First-principles data

InGaS2 (space group Pmn21, #31) / r2SCAN meta-GGA / density ρ 4.45 g/cm^3
Ti3Si (space group Pm-3m, #221) / GGA-PBE / net magnetization 0.00 μB per atom
CsHf(OH)5 (space group P-1, #2) / HSE06 hybrid DFT / calculated smallest direct band-gap energy E_g,dir 5.85 eV / calculated E_g (with SOC) 5.84 eV
Ba5Ga5Sn (space group P-6m2, #187) / r2SCAN meta-GGA / width of the spectral range with hyperbolic behavior 0.00 eV / C* value in CIELAB colour space 3 / CIE 1976 lightness (L*) 76 / a* (redness/greenness) 1 / CIE 1976 colour parameter b* 2 / lowest plasma energy E_p over electric-field directions 2.17 eV
Lu3S4 (space group I4/mmm, #139) / GGA-PBEsol / product λ⟨ω²⟩ of EPC constant and mean square phonon frequency 133 meV² / logarithmically averaged phonon energy ħω_log 17.2 meV
ZrPdSi (space group Pnma, #62) / r2SCAN meta-GGA / root mean square Fermi velocity 3.34 10⁵ m/s / maximum-to-minimum plasma frequency ratio 1.31
CaSmAlO4 (space group I4mm, #107) / PBEsol, harmonic / lowest non-acoustic phonon frequency at Γ using the PBEsol functional (negative values denote imaginary modes) 130 1/cm / GGA-PBEsol frequency of the top Gamma-point phonon excluding the LO shift 780 1/cm / PBEsol frequency of the softest cell-doubling mode (negative values denote imaginary modes) -30 1/cm / PBEsol frequency of the most unstable phonon mode (negative, or 0 if no mode is unstable) -30 1/cm / ω_max (PBEsol phonons) 838 1/cm
LiPt3BeZn (space group P4mm, #99) / HSE06, intrinsic part, bands filled at 300 K / spin Hall conductivity σ_SH from the HSE06 hybrid functional 238 ħ/e S/cm / collinear spin Hall conductivity from HSE06 with spins parallel to the spin current 7 ħ/e S/cm
Ag4(PO4)I (space group P21/m) / r2SCAN meta-GGA / maximum eigenvalue of the hole effective-mass tensor 9.57 m_e / energy separation to the next band at the valence band maximum 0.09 eV / closest approach in energy of the next band to the lowest conduction band in the vicinity of the CBM 1.48 eV / minimum splitting between the top two valence bands near the VBM 0.04 eV / energy separation between the CBM and the opposite-spin conduction band edge 0.00 eV / depth of the highest opposite-spin valence state below the valence band maximum 0.00 eV
barium aluminum niobate (Ba2AlNbO6) (space group Fm-3m, #225) / r2SCAN meta-GGA / calculated energy gap 3.48 eV
LuAu2 (space group I4/mmm, #139) / r2SCAN meta-GGA / highest zone-centre vibrational wavenumber excluding the longitudinal-optical (LO) shift 129 1/cm
LiCuZrI6 (space group P3) / r²SCAN+D4 / net magnetization 0.00 μB per atom
Hf2ZrHgB4 (space group P-6m2) / r2SCAN meta-GGA / ρ(300 K) 10.3 μΩ·cm
Tl2Ba3I8 (space group P1, #1) / r²SCAN+rVV10 / density ρ 5.44 g/cm^3 / energy above the convex hull of competing phases 32 meV/atom / E_coh 3.41 eV per atom
K2TlCl3 (space group C2/m, #12) / r²SCAN+rVV10 / density ρ 4.07 g/cm^3 / energy above the convex hull of competing phases 21 meV/atom / E_coh 3.26 eV per atom
Al3BS6 (space group P1) / r2SCAN meta-GGA / cell volume per atom 19.7 Å^3/atom
InGeTe3 (space group R-3, #148) / r2SCAN meta-GGA / density ρ 5.66 g/cm^3 / energy above the convex hull of competing phases -34 meV/atom / E_coh 2.90 eV per atom
MnNiCuGe2 (space group Pmma, #51) / r2SCAN meta-GGA / largest atom-resolved magnetic moment 3.60 μB / J_s 0.60 T / unsigned degree of spin polarisation at E_F 15 % / energy of the lowest non-ferromagnetic order relative to the ferromagnetic state 5 meV per magnetic atom
CsCl-type RhBe / time-dependent LDA / position of the main maximum of −Im(1/ε) in TD-DFT 25.8 eV
NbNiGa (space group Cmcm, #63) / r2SCAN meta-GGA / shear modulus μ 101 GPa / elastic modulus (E) 258 GPa
Pd5InGe (space group P4/nmm) / r2SCAN meta-GGA / enthalpy of formation -0.51 eV per atom
LuAlSnO5 (space group Pbam, #55) / an optimally tuned hybrid with spin-orbit coupling / calculated energy gap 6.39 eV
Th2Pd (space group I4/mcm, #140) / r2SCAN meta-GGA / integrated solar absorptance A_sol of an optically flat surface 28 % / −ε′/ε″ (633 nm) 0.58 / reflectance R at λ = 633 nm 72 % / T_vis (daylight, 10 nm thick film) 16 %
BaHf4S8 (space group R-3m, #166) / r2SCAN meta-GGA / density ρ 5.34 g/cm^3 / energy above the convex hull of competing phases -15 meV/atom / E_coh 5.87 eV per atom / DOS(E_F) 0.32 per eV per atom